First-principles data

At the HSE06 level, MgCd2Zn3Te6 (space group No. 156) shows a me* of 0.12 m₀.

At the MS1 level, HgPb3S4 (space group No. 215) (remark: doubtful: the gap is so narrow that the bands may be inverted) shows a me* of 0.25 m₀.

At the TASK level, CsScS2 (space group No. 166) shows a me* of 0.70 m₀.

At the r2SCAN+D4 level, Mg2In3GaO8 (space group No. 166) shows a me* of 0.28 m₀.